DFT results

LDA run on monoclinic AlIn6P3Sb4 [Cm], Si atom occupying an In lattice site (site 4 of 6), 1/18 substitution (remark: doubtful) finished: total magnetic moment per cell = 0.000 Bohr magnetons, maximum site-projected spin moment = 0.000 Bohr magnetons
WC run on AlCl3, Cd substituting for Al in a sheet, 1 in 8 finished: total magnetic moment per cell = 1 Bohr magnetons, maximum site-projected spin moment = 0.108 Bohr magnetons
AM05 run on HfSSe, neutral Se vacancy in a sheet, 36-atom cell (remark: doubtful) finished: total magnetic moment per cell = 0.322 Bohr magnetons, maximum site-projected spin moment = 0.032 Bohr magnetons
PBEsol run on GeTiO3, Sb atom occupying a Ge lattice site in a sheet, 16.7% Sb substitution finished: total magnetic moment per cell = 1 Bohr magnetons, maximum site-projected spin moment = 0.115 Bohr magnetons
LDA run on BCT-ZnO, neutral Zn-site vacancy, 32-atom supercell (remark: doubtful: the moment doesn't fit the electron count, so bands are partly filled on this k-mesh) finished: total magnetic moment per cell = 1.223 Bohr magnetons, maximum site-projected spin moment = 0.145 Bohr magnetons
r2SCAN run on monoclinic TiGe3O8 [C2/m], N atom occupying an O lattice site (site 2 of 3), 12.5% N substitution finished: total magnetic moment per cell = 1 Bohr magnetons, maximum site-projected spin moment = 0.636 Bohr magnetons
LAK run on hexagonal TlMo3Te3 [P6_3/m], neutral C at an interstitial site, 28-atom supercell (remark: doubtful) finished: total magnetic moment per cell = 2.096 Bohr magnetons
PBEsol run on 2H-SiC [P6_3mc], Sb atom occupying a Si lattice site, 25% Sb doping, -0.75% biaxial strain in the (0001) plane finished: total magnetic moment per cell = 0.993 Bohr magnetons, maximum site-projected spin moment = 0.202 Bohr magnetons
PBEsol run on InGaAlAs3 [P3m1], Zn substituting for Al (site 2 of 2), 25% Zn (remark: doubtful) finished: total magnetic moment per cell = 0.251 Bohr magnetons, maximum site-projected spin moment = 0.048 Bohr magnetons
rVV10 run on trigonal MgGe2Br6 [P-3m1], neutral Br-site vacancy (site 2 of 3), 36-atom supercell (remark: doubtful: the moment doesn't fit the electron count, so bands are partly filled on this k-mesh) finished: total magnetic moment per cell = 0.778 Bohr magnetons, maximum site-projected spin moment = 0.119 Bohr magnetons
PBEsol run on tetragonal ReSTe [I-4m2], neutral S-site vacancy, 24-atom supercell (remark: doubtful) finished: total magnetic moment per cell = 0.351 Bohr magnetons, maximum site-projected spin moment = 0.248 Bohr magnetons
PBEsol run on Mg6S4SeTe [P3m1], P substituting for S (site 2 of 4), 1 in 16 (remark: doubtful: the moment doesn't fit the electron count, so bands are partly filled on this k-mesh) finished: total magnetic moment per cell = 0.556 Bohr magnetons, maximum site-projected spin moment = 0.073 Bohr magnetons
r2SCAN run on rhombohedral MnSe [R-3m], Ga atom occupying a Mn lattice site, 1/14 substitution finished: total magnetic moment per cell = 4 Bohr magnetons, maximum site-projected spin moment = 4.372 Bohr magnetons
r2SCAN run on orthorhombic SnPN3 [Amm2], neutral P-site vacancy, 30-atom supercell finished: total magnetic moment per cell = 5 Bohr magnetons, maximum site-projected spin moment = 1.048 Bohr magnetons
PBEsol run on Ba3ZrTi2O9 [Cmm2], neutral Ba vacancy (site 2 of 2), 30-atom cell (remark: doubtful: the moment doesn't fit the electron count, so bands are partly filled on this k-mesh) finished: total magnetic moment per cell = 0.561 Bohr magnetons, maximum site-projected spin moment = 0.089 Bohr magnetons
PBE run on rhombohedral ZrHfCa2S6 [R3], As atom occupying a S lattice site (site 2 of 2), 1/18 substitution finished: total magnetic moment per cell = 1 Bohr magnetons, maximum site-projected spin moment = 0.307 Bohr magnetons
r2SCAN run on monoclinic Ga2InN3 [Cm], Cd atom occupying an In lattice site (site 1 of 2), 1/4 substitution (remark: doubtful) finished: total magnetic moment per cell = 0.134 Bohr magnetons, maximum site-projected spin moment = 0.063 Bohr magnetons
PBE run on Li2HfWO6 [R3], Pt substituting for Li (3-fold site), 1 in 8 finished: total magnetic moment per cell = 0.998 Bohr magnetons, maximum site-projected spin moment = 0.742 Bohr magnetons
PBE run on rhombohedral AlGa2ScO6 [R3], neutral Al-site vacancy, 40-atom supercell finished: total magnetic moment per cell = 3 Bohr magnetons, maximum site-projected spin moment = 0.257 Bohr magnetons
r2SCAN run on rhombohedral LuRbO2 [R-3m], neutral Lu-site vacancy, 28-atom supercell finished: total magnetic moment per cell = 3 Bohr magnetons, maximum site-projected spin moment = 0.318 Bohr magnetons
PBEsol run on tetragonal Ti2ZrHfO8 [I-4], neutral Ti-site vacancy (site 2 of 2), 24-atom supercell finished: total magnetic moment per cell = 4 Bohr magnetons, maximum site-projected spin moment = 0.659 Bohr magnetons
r2SCAN run on Cu3VSe4 [P-43m], neutral V vacancy, 32-atom cell finished: total magnetic moment per cell = 1.082 Bohr magnetons, maximum site-projected spin moment = 0.129 Bohr magnetons
PBEsol run on γ-Li3BN2, O atom occupying a N lattice site, 1/8 substitution (remark: doubtful) finished: total magnetic moment per cell = 0.970 Bohr magnetons
vdW-DF2 run on inverse spinel Ga2MgO4 [Imma], neutral Ga-site vacancy (4-fold site), 28-atom supercell finished: total magnetic moment per cell = 3 Bohr magnetons, maximum site-projected spin moment = 0.641 Bohr magnetons